First-principles data

| compound | space group | case | method | calculated E<sub>g</sub> (direct) [eV] | lab value |
|---|---|---|---|---|---|
| zinc-blende magnesium selenide | - | - | HSE06 | 3.638 | band gap 4.05 eV (zinc blende, 300 K) |
| tetragonal ordered Cd<sub>0.4</sub>Zn<sub>0.6</sub>Te | I-4m2 | constrained to the Mg<sub>2</sub>Zn<sub>3</sub>Te<sub>5</sub> lattice | HSE06 | 1.915 | Cd0.4Zn0.6Te (alloy, zincblende, F-43m): optical gap 1.7 eV (film, direct, thermally evaporated, annealed at 400 C in Ar, UV-VIS-NIR spectroscopy) |
| In4Al3P6Sb | Cm | +1.5% shear strain between [001] and [010] | evGW@r2SCAN | 2.055 | - |
| RbBiS2 | R3m | on the lattice of CsBiS2 | optB88-vdW | 1.720 | - |